First-principles data

At the r2SCAN shifted to the HSE06 gap level, monoclinic BaBiMgF7 (P21/c, no. 14) shows a n(589 nm) at 16° from the a axis of 1.61, a n(589 nm) at 20° from c of 1.63 and a b-axis refractive index at 589 nm of 1.64.
According to r2SCAN+rVV10 shifted to the HSE06 gap, KLiCuBr3 (C2/m) has a b-axis refractive index at 589 nm of 1.75, a n(589 nm) at 11° from the a axis of 1.77 and a n(589 nm) at 30° from c of 1.79.
At the r2SCAN shifted to the HSE06 gap level, triclinic SrBi6V4O20 (P-1, no. 2) shows a n(589 nm) at 35° from the b axis of 2.24, a n(589 nm) at 53° from c of 2.30 and a n(589 nm) at 33° from the a axis of 2.32.
According to r2SCAN+rVV10 shifted to the HSE06 gap, C3H6LiO7P (P-1) has a n(589 nm) at 40° from c of 1.51, a n(589 nm) at 40° from the a axis of 1.60 and a n(589 nm) at 18° from the b axis of 1.78.
According to r2SCAN shifted to the HSE06 gap, K7(P6O18)(NO3)·H2O (P1) has a n(589 nm) at 51° from the b axis of 1.49, a n(589 nm) at 47° from c of 1.54 and a n(589 nm) at 22° from the a axis of 1.54.
At the r2SCAN+rVV10 shifted to the HSE06 gap level, Rb2Sc2PaTe6 (C2/m) shows a refractive index along c* at a wavelength of 589 nm of 2.36, a b-axis refractive index at 589 nm of 2.81 and a refractive index n along [100] at λ = 589 nm of 2.81.
According to r2SCAN shifted to the HSE06 gap, PrSbO4 (P21/c) has a b-axis refractive index at 589 nm of 1.90, a n(589 nm) at 6° from the a axis of 1.92 and a refractive index at 589 nm nearly normal to the ab plane of 1.95.
According to r2SCAN+rVV10 shifted to the HSE06 gap, C26H22N4O2 (P-1) has a n(589 nm) at 34° from the b axis of 1.64, a n(589 nm) at 41° from c of 1.91 and a n(589 nm) at 38° from the a axis of 2.10.
According to r2SCAN shifted to the HSE06 gap + SOC, AgPbSbS3 (P21/c) has a n(589 nm) at 11° from the a axis of 3.82, a n(589 nm) at 14° from c of 4.11 and a b-axis refractive index at 589 nm of 4.25.
According to r2SCAN+rVV10 shifted to the HSE06 gap, monoclinic Cs2ZrI4Cl2 (C2/m, no. 12) has a n(589 nm) at 48° from the a axis of 2.02, a n(589 nm) at 40° from c of 2.19 and a b-axis refractive index at 589 nm of 2.25.
According to r2SCAN shifted to the HSE06 gap, hexagonal GdHPo (P-6m2, no. 187) has an ordinary refractive index at 589 nm of 3.76 and an index of refraction along c at a wavelength of 589 nm of 4.04.
At the r2SCAN+rVV10 shifted to the HSE06 gap level, monoclinic Rb2PaCl4F2 (C2/m, no. 12) shows a n(589 nm) at 47° from c of 1.59, a n(589 nm) at 37° from the a axis of 1.65 and a b-axis refractive index at 589 nm of 1.66.
At the r2SCAN+rVV10 shifted to the HSE06 gap level, monoclinic C8H3NOS2 (P21/c, no. 14) shows a n(589 nm) at 25° from the a axis of 1.59, a n(589 nm) at 22° from c of 2.23 and a b-axis refractive index at 589 nm of 2.24.
At the r2SCAN shifted to the HSE06 gap level, aragonite-type AmBO3 shows a refractive index n along [100] at λ = 589 nm of 1.86, a b-axis refractive index at 589 nm of 1.98 and an index of refraction along c at a wavelength of 589 nm of 2.06.
According to r2SCAN shifted to the HSE06 gap, orthorhombic Na2ZnS2 (Ibam, no. 72) has a refractive index n along [100] at λ = 589 nm of 2.11, a b-axis refractive index at 589 nm of 2.06 and an index of refraction along c at a wavelength of 589 nm of 2.17.
According to r2SCAN shifted to the HSE06 gap, CsMnRu2O8 (P-1) has a n(589 nm) at 39° from c of 2.70, a n(589 nm) at 29° from the b axis of 3.70 and a n(589 nm) at 48° from the a axis of 5.15.